{"formula": "praseodymium disilicide", "sg": "I4₁/amd", "xc": "r2SCAN meta-GGA", "Pr 5d PDOS per atom integrated over occupied states": 2.3, "occupied Pr 5d band center relative to the Fermi level [eV]": -2.86, "Si 3p PDOS per atom integrated over occupied states": 2.8, "occupied Si 3p band center relative to the Fermi level [eV]": -4.14}
{"formula": "Cu1 In1 Zr1", "sg": "P6₃mc", "xc": "r2SCAN meta-GGA", "minimum copper–indium bond distance d_min [Å]": 2.62, "minimum zirconium–copper bond distance d_min [Å]": 2.80}
{"formula": "Ba7Se5S", "sg": "Cmcm", "xc": "r²SCAN+rVV10", "cell volume per atom [A^3/atom]": 36.8}
{"formula": "Pd3 Ti1 Zn2", "sg": "P4/mmm", "xc": "r2SCAN meta-GGA", "remark": "metallic, and in good metals electrons carry most of the heat", "B/G ratio": 2.65, "longitudinal sound velocity [km s⁻¹]": 5.08, "transverse acoustic velocity [km s⁻¹]": 2.54, "Debye-averaged speed of sound [km s⁻¹]": 2.85, "T_Debye [K]": 349, "theoretical minimum κ_L [W/(m·K)]": 0.95}
{"formula": "Ac1 Cu1 O6 Te1", "sg": "P312", "xc": "r2SCAN meta-GGA", "hull distance [meV per atom]": 0.0, "cohesive energy [eV/atom]": 4.79, "density [g cm⁻³]": 6.82, "formation energy E_f calculated with spin–orbit coupling (SOC) [eV/atom]": -1.814}
{"formula": "HfVGe", "sg": "I4/mmm", "xc": "r2SCAN meta-GGA", "shear modulus of elasticity [GPa]": 89.1, "Young modulus [GPa]": 221, "Poisson's ratio ν": 0.24, "density [g cm⁻³]": 10.1, "bulk modulus [GPa]": 141, "A^U": 1.4}
{"formula": "Cl6 Cs1 K1", "sg": "P2/m", "xc": "r²SCAN+rVV10", "theoretical VBM–CBM gap [eV]": 2.58}
{"formula": "BaIn4", "sg": "P-1", "xc": "r2SCAN meta-GGA", "average net Bader charge per Ba atom [e]": 1.21, "average net Bader charge per In atom [e]": -0.30}